DFT results

NiCu₅V₂ [P-4m2]; TM (remark: doubtful: it includes the strain energy of another functional's geometry); energy of mixing from VNi3 and VCu3 in the I4/mmm structure 16.15 meV/atom